DFT results

## YCoSn in Pnma, (100) surface, ending in Y over Co
DFT (r2SCAN) results
work function: 2.5 eV